Calculated properties

Formula, Symmetry, System, Theory, Silver vacancy migration energy for three-dimensional diffusion [eV]
Ag2ZnIBr3, R-3m, "ion: Ag, by: vacancy, directions: 3", "r2SCAN+rVV10 (on a learned potential's structures, which DFT didn't relax again where its forces were small, with any size correction from that potential's own relaxations)", 0.16
Ag2ZnBr4, Fd-3m, "ion: Ag, by: vacancy, directions: 3", "r2SCAN+rVV10 (on a learned potential's structures, which DFT didn't relax again where its forces were small, with any size correction from that potential's own relaxations)", 0.15